Simulation summary

When Ga0.9Ta0.1O1.6/gallium nitride is calculated with r²SCAN with hybrid band edges (remark: a learned potential made the glass), the hole barrier is 1.393 eV. When a crystalline Zr3TaN4/zirconia gate stack, with 7 interfacial O atoms per nm² is calculated with r²SCAN with HSE06 band edges (remark: a learned potential made the glass; doubtful), the hole barrier is 3.694 eV. When largely disordered PtZr on amorphous ZrO2 is calculated with r²SCAN with HSE06 band edges (remark: a learned potential made the glass; doubtful), the hole barrier is 4.063 eV. We ran r²SCAN with HSE06 band edges on a largely disordered HfPt/hafnium oxide gate stack, with 4.5 interfacial O atoms per nm² (remark: a learned potential made the glass; doubtful) and found that its hole barrier is 4.312 eV. When a largely disordered CuNb/alumina gate stack, with 7 interfacial O atoms per nm² is calculated with r²SCAN with HSE06 band edges (remark: a learned potential made the glass; doubtful), the hole barrier is 3.665 eV. We ran r²SCAN with HSE06 band edges on a crystalline CuPt/zirconia gate stack (remark: a learned potential made the glass; doubtful) and found that its hole barrier is 2.90 eV. We ran r²SCAN with hybrid band edges on amorphous Al0.8B0.2O1.5 on 4H-SiC (remark: a learned potential made the glass) and found that its hole barrier is 3.17 eV. We ran r²SCAN with hybrid band edges on Si0.8Mg0.2O1.8/4H-SiC (remark: a learned potential made the glass) and found that its hole barrier is 2.867 eV.